{"formula": "Pa2ZrN3", "sg": "P-3m1", "case": "(10-12) surface", "xc": "RPBE", "adsorption energy of NH calculated with the RPBE functional [eV]": -0.46, "adsorption energy of NH₂ calculated with the RPBE functional [eV]": -0.98, "E_ads(NH) − E_ads(NH₂) (RPBE) [eV]": 0.52}
{"formula": "MoFeP", "sg": "P-62m", "case": "(11-21) surface", "xc": "RPBE", "adsorption energy of NH calculated with the RPBE functional [eV]": -0.70, "adsorption energy of NH₂ calculated with the RPBE functional [eV]": -0.49, "E_ads(NH) − E_ads(NH₂) (RPBE) [eV]": -0.21}